{"compound": "BaSr2Cr2O7", "space_group": "I4/mmm, tetragonal", "method": "r²SCAN", "maximum site-projected spin moment [μB]": 2.090}
{"compound": "Ba2ZrSnO6", "space_group": "P4/mmm", "system": "+3% biaxial strain in the (100) plane", "method": "PBEsol", "c [Å]": 8.527, "density [g/cm3]": 6.397, "average nearest-neighbor distance ⟨d_NN⟩ [Å]": 2.263, "shortest bond length from O to its first coordination sphere [Å]": 2.055, "longest O–neighbour distance in the first coordination sphere [Å]": 2.150, "strain along the (100) plane normal [%]": -1.528}
{"compound": "ordered Nb0.5Ta0.5N", "space_group": "P-6m2, hexagonal", "system": "-1% isotropic strain within the (0001) plane", "method": "PBE", "a [Å]": 2.946, "c [Å]": 16.89, "density [g/cm3]": 11.84, "average nearest-neighbor distance ⟨d_NN⟩ [Å]": 2.203, "shortest bond length from Ta to its first coordination sphere [Å]": 2.200, "longest Ta–neighbour distance in the first coordination sphere [Å]": 2.216}
{"compound": "Pb2BiTaO6", "space_group": "R-3", "method": "MACE-MPA-0 (machine-learned potential)", "lowest Γ-point phonon frequency excluding acoustic modes (imaginary reported as negative) [cm-1]": 14.04}
{"compound": "D019 Ti3Sn", "method": "TPSS", "electronic DOS in a window of about ±0.2 eV centered on the Fermi energy [states/eV per atom]": 1.038}
{"compound": "ZnO", "space_group": "Cmc21", "method": "PBE", "density [g/cm3]": 5.443, "average nearest-neighbor distance ⟨d_NN⟩ [Å]": 2.003, "a [Å]": 3.288, "Zn-site bond length averaged over the 4 nearest neighbours [Å]": 2.005, "measured": "ZnO (zincite, P63mc): density 5.6 g/cm³"}
{"compound": "witherite (BaCO3)", "space_group": "Pnma", "method": "rSCAN", "conduction-band effective mass [m_0]": 0.91}
{"compound": "WAs2", "space_group": "I4/mmm, tetragonal", "method": "r2SCAN+D3(BJ)", "formation energy [eV/atom]": 0.26}
{"compound": "TaMoN2", "space_group": "Imm2, orthorhombic", "system": "-1.2% axial strain in the [010] direction", "method": "PET-OMAD-S (machine-learned potential)", "volume [A^3/atom]": 10.2}
{"compound": "Ga3AlP3As", "space_group": "R3m, rhombohedral", "system": "-1.5% isotropic strain within the (11-20) plane", "method": "PET-OMat-S+D3(BJ) (machine-learned potential)", "elastic strain energy [meV per atom]": 5.041, "mean in-plane stress (negative in compression) [GPa]": -2.582}
{"compound": "TaNbP2", "space_group": "Imm2", "system": "+1% biaxial strain in the (010) plane, other dimensions held", "method": "PET-OMat-S (machine-learned potential)", "lowest Γ-point phonon frequency excluding acoustic modes (imaginary reported as negative) [cm-1]": 152.0}
{"compound": "Cd2ZnTe3", "space_group": "Imm2, orthorhombic", "method": "PET-OMAD-S+D3(BJ) (machine-learned potential)", "bulk modulus K [GPa]": 48}